Simulation summary

r²SCAN+rVV10 predicts that a surface Mo atom (bonded to O and 10 Mo, and to C of the adsorbate; 1.1 Å below the adsorbate-free surface's top heavy atom) beside reacted Hf(MeCp)2Me(OMe) (split into C13H17HfO (on Mo and O) and CH3 (on Mo)) on Mo(110) surface with a 1/2 ML (2×1) oxygen overlayer in threefold sites (coverage 0.55 per nm²) (remark: other products may be lower) has a bond length Mo-O of 2.08 Å, a shortest bond length Mo-Mo of 2.57 Å, a longest bond length Mo-Mo of 3.24 Å and a bond length Mo-C (to the adsorbate) of 2.25 Å.